DFT results

With r2SCAN+rVV10, we obtain for the (11-20) surface plane of hexagonal PdSe (palladium monoselenide) [P63/mmc] (7.6-Å-thick slab) an E_vac − EF of 5.24 eV.
With DFT-r2SCAN, we obtain for orthorhombic WO3 (tungstia) [Cmcm] a lattice parameter a of 5.468 Å, a b of 5.506 Å and a lattice parameter c of 7.430 Å.
Calculations on orthorhombic AlAuMn2 [Pmmm] with DFT-PBEsol yield an electronic DOS in a window of about ±0.2 eV centered on the Fermi energy of 0.812 states/eV per atom, an average vF of 3.056 10⁵ m/s, a spin polarization ratio near the Fermi energy of -46.28 % and a maximum spin magnetic moment on a single atom of 2.922 μB.
With DFT-PBE, we obtain for a (10-10)-oriented 4H-carborundum surface (H-capped slab of thickness 8.0 Å) an ionization energy of 5.03 eV.
Calculations on a (010)-oriented orthorhombic WTa2CN2 surface [Amm2] (4.4-Å-thick slab) with DFT-PBEsol yield a nearest-neighbor distance averaged over all atoms of 2.107 Å, a slab thickness between the outermost nuclei of 2.745 Å and a minimum distance between any two atoms of 2.080 Å.
Calculations on a (101)-oriented tetragonal platinous sulfide surface (18.3-Å-thick slab) with DFT-PBE yield a nearest-neighbor distance averaged over all atoms of 2.308 Å, a slab thickness between the outermost nuclei of 16.63 Å and a minimum distance between any two atoms of 2.245 Å.
With DFT-PBEsol, we obtain for tetragonal WMoZr2Te16 [I422] an E_f of -0.31 eV/atom.
Calculations on triclinic SnTi2GeO8 [P-1] with SCAN (remark: doubtful: it includes the strain energy of another functional's geometry) yield an energy relative to the composition-weighted average of Sn3GeO8 and Ti3GeO8 in their C2/m forms of 25.62 meV atom⁻¹.